With HSE06, we obtain for LaRuZn4 (F-43m) (remark: without LO-TO splitting) a highest zone-center phonon of 262 cm-1.
With AM05, we obtain for TiFe3Al2 (P4/mmm) (-1.2% biaxial strain in the (001) plane) a theoretical band gap of 0.00 eV.
Calculations on Ta3Ge (I-4) with PBEsol yield an elastic constant C33 of 354.0 GPa, an elastic constant C44 of 70.24 GPa, a Poisson's ratio (Hill average) of 0.335, a longitudinal speed of sound in a polycrystal of 4.598 km/s, a transverse speed of sound in a polycrystal of 2.292 km/s and an elastic Debye temperature of 297.8 K.
With PBEsol, we obtain for In7P2As4Sb (R3m) (at p = 4 GPa) a volume of 26.6 Å³/atom.
Calculations on XeF3 (P21/c) with optB88-vdW yield a theoretical smallest direct gap of 3.308 eV.
With GLLB-SC, we obtain for B8 magnesium telluride (ε_[1-100] = -0.5%, uniaxial) an electron effective mass of 0.32 m_e.
With HSE06, we obtain for Mn2Ir3Ge (P-3m1) (at 6 GPa) a transverse speed of sound in a polycrystal of 2.613 km/s and an elastic Debye temperature of 363.8 K.
Calculations on InHgAsSe (R3m) with HSE06 (remark: doubtful: it includes the strain energy of another functional's geometry) yield a formation energy of -0.36 eV/atom.
With HSE06, we obtain for Cu5Ru (Cmmm) (at p = 5 GPa) a theoretical band gap of 0.00 eV.
Calculations on BiBa2Li2Sb (Imma) ((001)-plane biaxial strain: +2%) with B1WC yield a theoretical band gap of 1.00 eV.
With PET-MAD-S 1.6 (machine-learned potential), we obtain for ordered Al0.8Ga0.2P (I-4) (remark: without LO-TO splitting) a highest zone-center phonon of 433 cm-1.
Calculations on GaCo4Pt4 (I4/mmm) with HSE06 yield a magnetic moment of 1.09 μB/atom.
With MS-B86bl, we obtain for InCu3Sb2 (Cmcm) a density of states within about 0.4 eV of the Fermi level of 0.367 states/eV per atom.
Calculations on ordered WGe0.75Si1.25 (Cm) with LAK yield a theoretical band gap of 0.00 eV.
Calculations on Ga2NAs (R3m) (+1.6% biaxial strain in the (0001) plane) with SevenNet-0 (machine-learned potential) yield a volume of 18.3 Å³/atom.
Calculations on molybdenum disulphide (MoS2) (P-6m2) (at p = 2 GPa) with HSE06 yield a theoretical band gap of 1.44 eV.
With r²SCAN, we obtain for mercury(II) cyanamide (HgCN2) (R-3m) an electron effective mass of 0.48 m_e.
With LDA, we obtain for mercury selenide (HgSe) (P63/mmc) a mean Fermi velocity of 3.112 10⁵ m/s.
With PBEsol, we obtain for ZnMg2O3 (I4/mmm) a static dielectric constant of 13.7.
Calculations on CdI2-type silicon disulfide (at p = 2 GPa) with r2SCAN+D3(BJ) yield a theoretical band gap of 1.62 eV.
Calculations on Al3Ni4 (I4/mmm) with r²SCAN yield a density of 6.315 g/cm³, a mean distance to the nearest neighbour of 2.410 Å, a lattice constant a of 2.957 Å, a lattice constant c of 18.99 Å and a mean distance from the Al site to its first shell of neighbours of 2.648 Å.
Calculations on PdNb2Se4 (C2/m) with r²SCAN yield a formation energy of -0.83 eV/atom.
Calculations on PtRu5CoNb5 (Imm2) with OFR2 (remark: doubtful: it includes the strain energy of another functional's geometry) yield a formation energy of -0.25 eV/atom.
With r²SCAN, we obtain for LiBrF6 (R-3m) a formation energy of -1.45 eV/atom.